SrPt2Zn2 (I4/mmm) / r²SCAN / formation enthalpy: -0.69 eV per atom
Sr3MgV2O9 (P-3m1) / r²SCAN / rigidity modulus: 97.6 GPa / modulus of elasticity in tension: 241 GPa / ν: 0.23 / density ρ: 5.09 g/cc / bulk modulus under hydrostatic loading: 151 GPa / universal elastic anisotropy (A_U): 0.10
ScMgIn (P63/mmc) / r²SCAN / volume-specific absorption cross-section σ_abs/V of a small sphere in H₂O (400–700 nm): 14 μm²/μm³ / volume-specific absorption cross-section σ_abs/V of a small sphere in H₂O (700–1350 nm): 4.1 μm²/μm³
C4H4F3LiO6S (P21/c) / r2SCAN+rVV10 / rigidity modulus: 6.4 GPa / modulus of elasticity in tension: 16.5 GPa / ν: 0.30 / density ρ: 1.99 g/cc / bulk modulus under hydrostatic loading: 13.5 GPa / universal elastic anisotropy (A_U): 2.2
TmNiB4 (Pbam) / r²SCAN / occupation n_5d per Tm atom: 2.1 / DOS-weighted average of E − E_F over occupied Tm 5d states: -4.58 eV / occupation n_3d per Ni atom: 8.6 / DOS-weighted average of E − E_F over occupied Ni 3d states: -2.91 eV / occupation n_2p per B atom: 2.5 / DOS-weighted average of E − E_F over occupied B 2p states: -4.80 eV
MgMnGe2O6 (C2/c) / r2SCAN+U / atomic volume: 11.4 Å3/atom
filled skutterudite CaFe4Sb12 / r²SCAN / net spin moment: 0.00 Bohr magnetons per atom
LaTaO4 (Pbca) / r²SCAN / electron DOS mass m_de: 2.0 m0 / N_c at room temperature: 7.1e+19 per cm³ / energy separation between the two lowest conduction bands: 0.00 eV / effective mass of holes: 1.9 m0 / DOS effective mass m*_DOS (holes): 2.7 m0 / N_v at room temperature: 1.1e+20 per cm³
TlMnMoO6 (P312) / r2SCAN+U / N(E_F) including spin-orbit coupling: 0.20 per eV per atom
PuVO5 (C2/c) / r2SCAN+U / formation energy relative to the convex hull: 74 meV per atom / density ρ: 5.58 g/cc
TlBaSrYCu2O7 (Pm) / r2SCAN+U / formation energy relative to the convex hull: 0.0 meV per atom / density ρ: 6.96 g/cc / formation energy with SOC: -2.150 eV per atom
SrRuF6 (C2) / r²SCAN / bulk modulus K: 42 GPa